Calculations on Fe2Cl7 (P-31m) with r2SCAN+rVV10 yield a volume of 26.8 Å³/atom.

With HSE06, we obtain for Sr2CaI6 (P42/mnm) a theoretical least direct gap of 4.67 eV.

With r2SCAN+rVV10, we obtain for Fr2CdSnPo4 (Fddd) a theoretical band gap of 0.83 eV.

With r2SCAN, we obtain for Eu4Sb2O (I4/mmm) a formation energy of -1.81 eV/atom.

With r2SCAN, we obtain for Sr4CaCu2Hg (I4/mcm) a volume of 33.2 Å³/atom.

With r2SCAN+U, we obtain for Mn6V2O11 (P-1) a formation energy of -2.12 eV/atom.

Calculations on Na3VO2(HIO6)·5H2O (P-1) with r2SCAN+rVV10 yield a theoretical band gap of 3.31 eV.

Calculations on KAsSe2 (Cc) with PBE yield a theoretical least direct gap of 1.69 eV.

Calculations on Lu2Cr2O7 (I41/a) with r2SCAN+U yield a net magnetic moment of 0.36 μB/atom.

With HSE06, we obtain for RbKCrO4 (P3m1) a theoretical band gap of 4.60 eV.

With r2SCAN+rVV10, we obtain for Rb9Cr2P4H5 (C2/m) a largest atomic moment of 1.83 μB, a magnetisation of 0.00 T and a lead of parallel spins over the best other order of -79.9 meV per magnetic atom.

Calculations on MnTiBr5 (Cm) with r2SCAN+U+rVV10 (remark: the magnetic order is undecided) yield a net magnetic moment of 0.86 μB/atom.

With HSE06, we obtain for LiMnCl3 (C2/m) a narrowing of the HSE06 gap on aligning the spins of 0.46 eV and a HSE06 gap with parallel spins of 4.68 eV.

With PBE, we obtain for Cs3NiCl5 (I4/mcm) a theoretical least direct gap of 0.30 eV.

With r2SCAN+rVV10, we obtain for K2NiF6 (Fm-3m) a net magnetic moment of 0.00 μB/atom.

Calculations on CaTiO3 (Fd-3m) with r2SCAN yield a density of 3.59 g/cm³, an energy above competing phases of 385 meV/atom and a cohesive energy of 6.12 eV/atom. Measurements on CaTiO3 (orthorhombic, Pnma) find a density of 4.1 g/cm³.